tetragonal Mg$_{2}$Ir$_{2}$P (space group P4/mbm, no. 127) by vdW-DF-cx → density of states within about 0.2 eV of the Fermi energy 0.550 states/eV per atom
rhombohedral BaTiO$_{3}$, biaxial ε$_{∥}$ = +1.6%, (11$\bar{2}$0) plane by r2SCAN meta-GGA → lowest q = 0 optical phonon frequency ν$_{opt}$ (minus sign if imaginary) 153.2 cm-1, average electronic part of the relative permittivity 5.054, static refractive index n(0) averaged over directions 2.248 [expt.: unstrained BaTiO3 (P4mm): electronic permittivity 5.8 (from n squared), refractive index 2.4 (average)]
orthorhombic In$_{2}$BN$_{2}$P (space group Imm2, no. 44) by GGA-PBEsol → Hill-averaged shear modulus G$_{H}$ 64.82 GPa, Hill-averaged Young's modulus 168.0 GPa, ν$_{H}$ 0.296, longitudinal sound velocity v$_{l}$ (polycrystalline) 6.168 km s⁻¹, aggregate shear-wave velocity V$_{S}$ 3.320 km s⁻¹, elastic Debye temperature θ$_{D}$ 456.9 K
cubic Cu$_{2}$In (space group Fd$\bar{3}$m, no. 227) by HISS → density of states within about 0.2 eV of the Fermi energy 0.163 states/eV per atom
LaAgAs (space group P-6m2) by r2SCAN meta-GGA → heat of formation -0.93 eV atom⁻¹
rhombohedral Nb$_{2}$Mn$_{3}$Sn (space group R$\bar{3}$m, no. 166) by GGA-PBEsol → heat of formation -0.03 eV atom⁻¹
GeSn2S5Se (space group P3m1) by r²SCAN+D3(BJ) → lowest q = 0 optical phonon frequency ν$_{opt}$ (minus sign if imaginary) 22.19 cm-1
rhombohedral Ga$_{2}$B$_{2}$P$_{3}$Sb (space group R3m, no. 160) by r2SCAN meta-GGA → theoretical energy gap 0.76 eV
hexagonal LiSrP (space group P6$_{3}$/mmc, no. 194) by mBJ → energy at which optical absorption first reaches 10 per micrometre 2.765 eV, optical reflectance for 589 nm light 25.46 %, RI at 589 nm 3.037, optical constant k at λ = 589 nm 0.035, RI at 193 nm 1.566, optical constant k at λ = 193 nm 2.032
triclinic InPS$_{2}$Se$_{2}$ (space group P1, no. 1) by DFT-LDA → theoretical minimum direct band gap 1.958 eV
Li2TiI6 (space group R-3) by DFT-LDA → elastic stiffness coefficient c$_{13}$ 11.23 GPa, elastic stiffness coefficient c$_{33}$ 37.12 GPa, elastic stiffness coefficient c$_{44}$ 11.40 GPa, ν$_{H}$ 0.248
monoclinic Ca$_{3}$SnPb$_{2}$Te$_{6}$ (space group C2/m, no. 12) by DFT-LDA → electron band mass 0.11 mₑ